DFT results

We ran PW91 on Cu (copper) and found that its total DOS at the Fermi energy is 0.296 states/eV per atom and its Fermi-surface average of v<sub>F</sub> is 11.03 10⁵ m/s.
When YFe10Si2 [Immm] is calculated with PBE, the average volume per atom is 12.6 Å³/atom.
As measured, In (distorted fcc, I4/mmm) has a density of 7.3 g/cm³. When In [Im-3m] is calculated with PBE, the calculated density is 6.900 g/cc, the nearest-neighbor distance averaged over all atoms is 3.299 Å, the unit cell dimension a is 3.809 Å and the mean distance between the indium site and the 8 closest atoms is 3.299 Å.
We ran MACE-MPA-0 (machine-learned potential) on GeTiO<sub>4</sub> [I4<sub>1</sub>md] and found that its average volume per atom is 10.2 Å³/atom.